Simulation summary

Compound & Space group & System & Functional & Remark & Result \\
\hline
LaRu & P63/mmc, #194 & - & LDA & - & density of states within about 0.2 eV of the Fermi level 0.535 states/eV per atom; mean Fermi velocity 5.753 10⁵ m/s \\
Fe2CoPd3 & P4/mmm & (101) surface, 10.3 Å film & PBEsol & - & density of states within about 0.2 eV of the Fermi level 1.089 states/eV per atom; spin polarisation near the Fermi level -76.72 %; largest spin moment on one atom 3.068 μB \\
Pd2NiGe4 & R-3m, #166 & - & MGGAC & - & density of states within about 0.2 eV of the Fermi level 0.368 states/eV per atom \\
PdAuBi6 & R-3, #148 & (11-20) surface plane, 3.5 Å slab & PBEsol & doubtful & density of states within about 0.2 eV of the Fermi level 0.697 states/eV per atom \\
ThCr2Si2-type BaRh2As2 & I4/mmm & - & PBEsol & - & density of states within about 0.2 eV of the Fermi level 0.640 states/eV per atom \\
Ti2NAs & R3m & - & r2SCAN+D3(BJ) & - & density of states within about 0.2 eV of the Fermi level 0.181 states/eV per atom; mean Fermi velocity 3.914 10⁵ m/s \\
RuCoCu2 & P4/mmm, #123 & (110) surface plane, 7.1 Å slab & PBEsol & - & density of states within about 0.2 eV of the Fermi level 1.285 states/eV per atom; spin polarisation near the Fermi level -27.45 %; largest spin moment on one atom 1.853 μB \\
Ca4YSe5 & I4/mmm & (110) surface, 11.6 Å film & r2SCAN+D3(BJ) & - & density of states within about 0.2 eV of the Fermi level 0.172 states/eV per atom \\